Calculated properties

DFT-r2SCAN gives MgZrTeO6 (P-31c) an electron mass (in the ab plane) of 0.62 m_e and an electron mass (along c) of 1.5 m_e.

r²SCAN+U predicts that NaTiCl2F2 (C2/c) has an electron mass (along c) of 8.0 m_e and an electron mass (along b) of 10 m_e.

DFT-r2SCAN predicts that sodium orthotitanate (Na4TiO4) (P-1) has an electron mass (at 10° from the normal to the bc plane) of 0.57 m_e, an electron mass (at 19° from the normal to the ac plane) of 0.58 m_e and an electron mass (at 15° from c) of 0.77 m_e.

r²SCAN+rVV10 gives CuN4H12I4 (C2/m) an electron mass (at 28° from [101]) of 1.0 m_e and an electron mass (along b) of 30 m_e.